Formula  Space group  Case  Functional  Remark  Result
Cs1 Hg2 Li2 Rb1 Se4  Cmm2  -  PET-MAD-S 1.6 (machine-learned potential)  -  frequency of the lowest Γ-point optical mode (negative values denote imaginary frequencies) 34.89 cm⁻¹
La1 Mo2 N6 Y1  Pm  -  PBEsol  -  frequency of the lowest Γ-point optical mode (negative values denote imaginary frequencies) 49.36 cm⁻¹
Ag1 Cu2 Sb1 Te4  I-42m  -0.75% biaxial strain in the (110) plane  r²SCAN  -  frequency of the lowest Γ-point optical mode (negative values denote imaginary frequencies) 36.69 cm⁻¹
Ag2ZnSnS4  I-42m  +1% biaxial strain in the (110) plane  LDA  -  frequency of the lowest Γ-point optical mode (negative values denote imaginary frequencies) 47.93 cm⁻¹
Li3 Lu2 S6 Sc1  P-31m  -  r²SCAN  -  frequency of the lowest Γ-point optical mode (negative values denote imaginary frequencies) 74.67 cm⁻¹; relative permittivity εr (electronic contribution, averaged over directions) 5.733; zero-frequency electronic refractive index (directional average) 2.394; extraordinary minus ordinary refractive index -0.272
Cu1 Nb2 O1 S5  P1  +4.5% uniaxial strain along [010], other dimensions held  PET-OMAD-S (machine-learned potential)  -  frequency of the lowest Γ-point optical mode (negative values denote imaginary frequencies) 89.54 cm⁻¹
ZrSi2Ge3  P3m1  -  r²SCAN  -  frequency of the lowest Γ-point optical mode (negative values denote imaginary frequencies) -30.01 cm⁻¹
Au1 Ti2  I4/mmm  -  AM05  -  frequency of the lowest Γ-point optical mode (negative values denote imaginary frequencies) 127.1 cm⁻¹
Cd5 Hg3 S5 Se3  P3m1  on the lattice of Hg3Zn5S5Se3  PBEsol  -  frequency of the lowest Γ-point optical mode (negative values denote imaginary frequencies) -26.31 cm⁻¹
Cs2 H5 K1 O1 Zr1  I4mm  -  PBEsol  -  frequency of the lowest Γ-point optical mode (negative values denote imaginary frequencies) -101.6 cm⁻¹; relative permittivity εr (electronic contribution, averaged over directions) 3.337; zero-frequency electronic refractive index (directional average) 1.827; extraordinary minus ordinary refractive index 0.003
Ag3Cu  I4/mmm  -  HSE06  -  frequency of the lowest Γ-point optical mode (negative values denote imaginary frequencies) 97.60 cm⁻¹
As3 Ga2 Na6 P1  Cm  -  PET-OMat-S (machine-learned potential)  -  frequency of the lowest Γ-point optical mode (negative values denote imaginary frequencies) 28.88 cm⁻¹
Ca1 Cr1 La2 O6  R-3  -  r²SCAN  doubtful: the run may have ended in a false, metastable or unconverged electronic or spin state  frequency of the lowest Γ-point optical mode (negative values denote imaginary frequencies) -660.3 cm⁻¹
Nb1 Pt2  Immm  -  PET-OMat-S (machine-learned potential)  -  frequency of the lowest Γ-point optical mode (negative values denote imaginary frequencies) 97.18 cm⁻¹
cadmium thioindate  I4/m  -  HSE06  -  frequency of the lowest Γ-point optical mode (negative values denote imaginary frequencies) 69.66 cm⁻¹
Ga2S2Se  Cc  -3% biaxial strain in the (001) plane, other dimensions held  Hartree-Fock  -  frequency of the lowest Γ-point optical mode (negative values denote imaginary frequencies) 73.37 cm⁻¹
S1 Te1 Zn2  P3m1  +1.2% biaxial strain in the (11-20) plane  r²SCAN  -  frequency of the lowest Γ-point optical mode (negative values denote imaginary frequencies) 29.98 cm⁻¹
strontium metavanadate  C2/m  -  GAM  -  frequency of the lowest Γ-point optical mode (negative values denote imaginary frequencies) 95.42 cm⁻¹
α-Bi2SeO5  -  +4.5% biaxial strain in the (001) plane  r2SCAN+D3(BJ)  -  frequency of the lowest Γ-point optical mode (negative values denote imaginary frequencies) 21.14 cm⁻¹
NaBiHf2O6  Imm2  +2% uniaxial strain along [001], other dimensions held  MACE-MPA-0 (machine-learned potential)  -  frequency of the lowest Γ-point optical mode (negative values denote imaginary frequencies) -26.72 cm⁻¹
Al1 As2 Ga1  R-3m  -  PET-MAD-S 1.6 (machine-learned potential)  -  frequency of the lowest Γ-point optical mode (negative values denote imaginary frequencies) 61.35 cm⁻¹
Ba2OsO6  P-3m1  -  r2SCAN+D3(BJ)  -  frequency of the lowest Γ-point optical mode (negative values denote imaginary frequencies) 97.63 cm⁻¹; relative permittivity εr (electronic contribution, averaged over directions) 5.486; zero-frequency electronic refractive index (directional average) 2.342
Nb4Mo3Pt  Pmmm  +1.5% biaxial strain in the (001) plane  MACE-MPA-0 (machine-learned potential)  -  frequency of the lowest Γ-point optical mode (negative values denote imaginary frequencies) 77.18 cm⁻¹
Cd2 S2 Te3 Zn3  R3m  -  PBEsol  -  frequency of the lowest Γ-point optical mode (negative values denote imaginary frequencies) 24.48 cm⁻¹; mean phonon thermal conductivity κph at a temperature of 300 K 2.784 W m-1 K-1; lattice thermal conductivity perpendicular to the c axis at room temperature 3.142 W m-1 K-1; mean phonon thermal conductivity κph at room temperature, excluding phonon-isotope scattering 2.825 W m-1 K-1